Computed values

With LDA, we obtain for cubic BaTiO3 (Pm-3m) a frequency of the highest optical mode at Γ in the computed cell of 759.4 cm-1.

Calculations on Sr2ZrSnO6 (P4/mcc) with rigid-ion Morse (force field) yield a frequency of the highest optical mode at Γ in the computed cell of 927.6 cm-1 and a configurational energy (I4/m ordering taken as zero) of 1.502 meV per atom.

With PET-OMat-S (machine-learned potential), we obtain for WTeMoO9 (P-3m1) (ordered P-3m1 structure with 100% unlike-atom pairs) a frequency of the highest optical mode at Γ in the computed cell of 985.8 cm-1 and a configurational energy (P3m1 ordering taken as zero) of -0.238 meV per atom.

With MACE-MPA-0 (machine-learned potential), we obtain for LaBiAl2O6 (P42/mcm) a frequency of the highest optical mode at Γ in the computed cell of 698.4 cm-1 and a configurational energy (I-42m ordering taken as zero) of 1.276 meV per atom.

With PBEsol, we obtain for FeSbO4 (Cmmm) (uniaxial strain ε = -1.2% along [010]) a frequency of the highest optical mode at Γ in the computed cell of 689.1 cm-1, a largest on-site spin moment of 3.682 Bohr magnetons, a strain energy per atom of 1.162 meV per atom and a uniaxial tensile stress (negative in compression) of -2.814 GPa.

With LDA, we obtain for Si (Pm-3m) a frequency of the highest optical mode at Γ in the computed cell of 258.8 cm-1.

With EAM (force field), we obtain for Fe (I4/mmm) (uniaxial strain ε = +2.4% along [001]) a frequency of the highest optical mode at Γ in the computed cell of 249.6 cm-1.

With SevenNet-l3i5 (machine-learned potential), we obtain for LaGdCuO4 (Cmmm) a frequency of the highest optical mode at Γ in the computed cell of 559.0 cm-1 and a configurational energy (I4mm ordering taken as zero) of 3.409 meV per atom.

Calculations on FePb2TaO6 (Pmma) with MACE-MPA-0 (machine-learned potential) (remark: not the ground state) yield a frequency of the highest optical mode at Γ in the computed cell of 813.9 cm-1 and a configurational energy (C2/m ordering taken as zero) of 17.99 meV per atom.

Calculations on NiMn (P4/mmm) (on the lattice of PtMn) with MACE-MPA-0 (machine-learned potential) (remark: doubtful: it relaxed to a cell whose proportions differ from the given one's by over 8%) yield a frequency of the highest optical mode at Γ in the computed cell of 206.6 cm-1.

With PBE, we obtain for PbTiO3 (I4/mcm) a frequency of the highest optical mode at Γ in the computed cell of 759.5 cm-1.

With MACE-MPA-0 (machine-learned potential), we obtain for CdFeF4 (P4/mmm) a frequency of the highest optical mode at Γ in the computed cell of 431.0 cm-1.

Calculations on MnSe (I-4m2) (-1.2% biaxial strain in the (110) plane) with SevenNet-0 (machine-learned potential) (remark: doubtful) yield a frequency of the highest optical mode at Γ in the computed cell of 215.4 cm-1, a strain energy per atom of 0.871 meV per atom and a ⟨σ∥⟩ (tension positive) of -0.450 GPa.

Calculations on ScCuMn2S4 (P4/mmm) with PET-OMat-S (machine-learned potential) yield a frequency of the highest optical mode at Γ in the computed cell of 351.1 cm-1.

With PET-OMat-S (machine-learned potential), we obtain for VN (I4/mmm) a frequency of the highest optical mode at Γ in the computed cell of 536.3 cm-1.

With SevenNet-0 (machine-learned potential), we obtain for TiS (Fm-3m) a frequency of the highest optical mode at Γ in the computed cell of 304.3 cm-1.